Computed values

With PBE0-D3(BJ)/SMD//B3LYP-D4, we obtain for the aqueous-phase reaction of OH⁻ with SiF3-SiH(SiH3)2 (Si cluster model) that breaks the Si-Si bond (3 additional explicit water molecules, 1 M etchant, associative mechanism) (remark: this method missed its lab check) a relative free energy ΔG of the adduct IM1 at 25 °C (separated reactants taken as zero) of -67.7 kJ/mol, a Gibbs free energy of TS2 (Si–Si bond cleavage) relative to the separated reactants at 25 °C of -16.3 kJ/mol, a ΔG(separated reactants → Int2) at 25 °C, with the bond cleaved and a new substituent on the central atom of -36.4 kJ/mol, a Gibbs free energy of intermediate 3 (bond cleaved, new group on the central atom) relative to the separated reactants at 25 °C of -22.8 kJ/mol and a G_rel of the product complex (25 °C, reference: infinitely separated reactants) of -146.2 kJ/mol.